Computed values

With HSE06 hybrid DFT, we obtain for Pb2Se3S (Fmm2) (remark: doubtful: it includes the strain energy of another functional's geometry) an energy of mixing from PbSe2 and PbS2 in the I4/mcm structure of 12.69 meV/atom.